Calculated properties

The (010) surface of HfAu5 (Cmmm) (12.0 Å film) was studied in HSE06 (remark: doubtful: it includes the strain energy of another functional's geometry), where its specific surface energy equals 0.98 J/m2.

Within optB86b-vdW, AgCuSb (P4/nmm, #129) is found to have a DOS near E$_{F}$ (about ±0.4 eV) of 0.317 states/eV per atom.

NaAgAl2Se4 (I-4) was studied in HSE06, where its enthalpy of formation equals -0.97 eV/atom.

Within r2SCAN, a (0 1 0) slab of ZrVS$_{4}$ (Pc, #7) (thickness t = 6.0 Å) is found to have an electron affinity of 5.49 eV.

The Ag$_{\mathrm{Cu}}$ defect in CuAl$_{6}$ (I4/mmm, #139) (substitution level 1/5) was studied in LDA, where its DOS near E$_{F}$ (about ±0.4 eV) equals 0.343 states/eV per atom.

HfAu$_{4}$Ga (Cmmm, #65) was studied in SevenNet-l3i5 (machine-learned potential) (remark: without LO-TO splitting), where its highest-frequency Γ mode without LO–TO splitting equals 132 1/cm.

Within r²SCAN+D3(BJ), a (0 1 0) slab of Ca$_{2}$Cu$_{2}$Si (C2/c, #15) (thickness t = 11.0 Å) is found to have a DOS near E$_{F}$ (about ±0.2 eV) of 0.404 states/eV per atom.

The Co$_{\mathrm{Al}}$ defect in Hf$_{5}$Al$_{2}$N$_{3}$ (R-3m, #166) (substitution level 1/8) was studied in PBEsol, where its DOS near E$_{F}$ (about ±0.4 eV) equals 0.392 states/eV per atom, its DOS spin polarization near E$_{F}$ equals 0.03 %, its net magnetic moment of the simulation cell (spin only) equals 1.398 μ_B and its largest atomic spin magnetic moment equals 1.086 μ_B.

Within DSH, S substituting for Te (site 1 of 4) in MgCd4SeTe4 (Cm) (1 in 12) is found to have a theoretical largest E$_{g}$ near the Fermi energy of 1.995 eV and a theoretical E$_{LUMO}$ − E$_{HOMO}$ of 1.995 eV.

The (110) surface of Cu3AsTe4 (Pmn21) (10.9 Å film) was studied in HSE06, where its WF equals 5.52 eV.

Within HSE06, the (100) surface of CdHgS2 (P-4m2) (18.6 Å film) is found to have a specific surface energy of 0.31 J/m2.

A (11-20) slab of VHf$_{2}$TaC$_{4}$ (R-3m, #166) (thickness t = 6.3 Å) was studied in r²SCAN+SOC, where its WF equals 3.56 eV.

The (10-10) surface of Sc2AuAl3 (P63/mmc) (13.9 Å film) was studied in r²SCAN+SOC (remark: doubtful: it includes the strain energy of another functional's geometry), where its specific surface energy equals 1.38 J/m2.

A sheet of TaNi$_{2}$Te$_{2}$ (Pnma, #62) (1L) was studied in MACE-MPA-0 (machine-learned potential) (remark: doubtful: it includes the strain energy of another functional's geometry), where its enthalpy of formation equals -0.37 eV/atom.

Within r2SCAN, Be$_{6}$Hg$_{2}$MgZn$_{3}$Te$_{12}$ (Cm, #8) is found to have a harmonic mean of the directional hole effective masses of 0.465 mₑ and a mixing enthalpy with respect to P3m1 Be$_{3}$HgZn$_{2}$Te$_{6}$ and P3m1 Be$_{3}$HgMg$_{2}$Te$_{6}$ of 2.588 meV per atom.

Sr2AlNbO6 (I4/m) was studied in HISS+SOC, where its theoretical largest E$_{g}$ near the Fermi energy equals 5.310 eV and its theoretical E$_{LUMO}$ − E$_{HOMO}$ equals 5.310 eV.